First-principles data

TASK predicts that a Sb atom occupying a Cd lattice site (SbCd) in magnesium cadmium zinc telluride Mg2CdZnTe4 [I-42m, #121] (1 of 4 replaced) has a max. atomic spin moment ms of 0.329 μB.
r²SCAN gives the (10-11) facet of Ta-Cr compound Ta12Cr [R-3m, #166] (13.8 Å thin film) a near-Fermi-level density of states (DOS, window half-width ≈ 0.2 eV) of 0.928 states/eV per atom.